Simulation summary

tetragonal SrTiO3(001) with SrO termination, initially bare, after exchange of 7.4 O/nm², each for 2 Cl, A = 1.21 nm² per surface cell / r²SCAN+rVV10 (remark: a rebuilt layer, which a real surface needn't reach; from a provisional projection) / back-bond strength as mean ICOHP before modification, Sr–O bonds that stay intact at surface Sr bonding to 5 added Cl: -0.56 eV / ICOHP_avg,after of retained Sr–O back bonds for surface Sr coordinated by 5 added Cl: -0.61 eV